formula; case; theory; remark; initial-state O 1s binding-energy shift (relative to its element's mean in the defect-free film) [eV]; initial-state O 1s binding-energy shift (relative to the same atom without the defect) [eV]
amorphous InGaZnO4 with a low mass density of 5.53 g cm⁻³; "O atom (bonded to 1 In, 1 Ga and 1 Zn; 3.83 Å from the defect) at interstitial H (charge -1; as a hydroxyl; nearest metals Ga at 2.6 Å, Ga at 2.7 Å, Zn at 2.8 Å, In at 2.9 Å and In at 3.0 Å)"; r²SCAN; "not checked against measurements; a learned potential made the glass; metals trap two of the electrons, and in HSE06 such forms are almost never as stable as charge +1; includes a lasting rearrangement of the glass; without the cell's charged background, about 0.2 eV higher per unit of positive charge; with the core hole its sign may differ"; 0.12; -0.18